Simulation summary

compound & space group & system & functional & calculated band gap [eV] \\
\hline
In$_{4}$GaTe$_{4}$Se & Imm2, no. 44 & (100) surface plane, 6.4 Å slab & HSE06 & 0.0 \\
NbW$_{2}$AlN$_{4}$ & P3m1, no. 156 & (11$\bar{2}$0) surface plane, 4.5 Å slab & HSE06 & 0.3 \\
NiCu$_{4}$Al$_{2}$ & R3m, no. 160 & (11$\bar{2}$0) surface plane, 4.0 Å slab & r²SCAN & 0.0 \\
CaLa$_{4}$Zn$_{5}$ & P4/mmm, no. 123 & (110) surface plane, 10.4 Å slab & r²SCAN+SOC & 0.0 \\
CdHg$_{3}$ZnTe$_{5}$ & R3m, no. 160 & - & LDA & 0.0 \\
TiW$_{3}$ & Immm, no. 71 & - & HSE06 & 0.0 \\
FePt$_{3}$Ga & C2/c, no. 15 & (010) surface plane, 7.2 Å slab & HSE06 & 0.0 \\
MgHf2C & R-3m & (11-20) surface, 9.8 Å film & GGA-PBEsol & 0.0 \\
V$_{2}$W$_{5}$ & - & (001)-oriented slab, roughly 14 Å in thickness, corresponding to a {310} face of the cubic parent & r²SCAN & 0.0 \\
Fr2PtH2 & I4/mmm & (100) surface, 8.8 Å film & HISS & 1.1 \\
NbV$_{6}$Mo$_{2}$ & C2/m, no. 12 & (100) surface plane, 9.1 Å slab & HSE06 & 0.0 \\
ScZrCoSi$_{2}$ & C2/m, no. 12 & (001) surface plane, 8.2 Å slab & r²SCAN & 0.0 \\
Ta$_{2}$Pt$_{2}$AlIn & P$\bar{4}$m2, no. 115 & - & HSE06 & 1.4 \\
Rh$_{2}$Pt$_{3}$ & I4/mmm, no. 139 & - & HSE03 & 0.0 \\
KGeF3 & - & (100) film, about 14 Å thick (on the ordered crystal's own axes), with Cs for the outermost K & GGA-PBEsol & 3.4 \\
TlO$_{3}$Cl & R3m, no. 160 & (11$\bar{2}$0) surface plane, 6.0 Å slab & GW (G₀W₀@r²SCAN) & 7.5 \\